{"compound": "Lu2Sc2In2O", "space_group": "Fmmm", "method": "MS-PBEl", "density of electronic states g(E) within roughly 0.4 eV on either side of the Fermi level [states/eV per atom]": 0.449}